Simulation summary

- Ir3Cr (Pm-3m), +3% uniaxial deformation along [111], cell otherwise fixed: r²SCAN average nearest-neighbor distance 2.691 Å, shortest bond length from Cr to its first coordination sphere 2.691 Å, distance from chromium to the furthest atom in its first coordination sphere 2.745 Å
- Al3B2As5 (Imm2), biaxially strained by +3% in the (100) plane, cell otherwise fixed: HSE06 average nearest-neighbor distance 2.251 Å, shortest bond length from As to its first coordination sphere 2.144 Å, distance from arsenic to the furthest atom in its first coordination sphere 2.511 Å
- HgNaRbF6 (P312), at the lattice parameters of CsNaHgF6: r²SCAN average nearest-neighbor distance 2.208 Å, mean Rb-site bond distance (CN = 6) 2.944 Å
- magnesium sulphide (MgS) (P63/mmc), at the lattice parameters of MgSe: r²SCAN average nearest-neighbor distance 2.739 Å, mean S-site bond distance (CN = 6) 2.739 Å
- Hg2Te2Se3S (Cm), +1.5% biaxial strain in the (001) plane, other dimensions held: r2SCAN+D3(BJ) average nearest-neighbor distance 2.558 Å, shortest bond length from Se to its first coordination sphere 2.516 Å, distance from selenium to the furthest atom in its first coordination sphere 2.827 Å
- calcium peroxide (CaO2) (Cmcm), biaxially strained by +3% in the (001) plane, cell otherwise fixed: HSE06 average nearest-neighbor distance 1.799 Å, shortest bond length from Ca to its first coordination sphere 2.415 Å, distance from calcium to the furthest atom in its first coordination sphere 2.461 Å
- β-molybdenum digermanide, -3.6% uniaxial deformation along [100], cell otherwise fixed: r²SCAN average nearest-neighbor distance 2.656 Å, shortest bond length from Ge to its first coordination sphere 2.654 Å, distance from germanium to the furthest atom in its first coordination sphere 2.768 Å
- Lu5C (R-3m), at the lattice parameters of Sc5C: PBEsol average nearest-neighbor distance 2.746 Å, average first-shell bond length around the Lu site 3.124 Å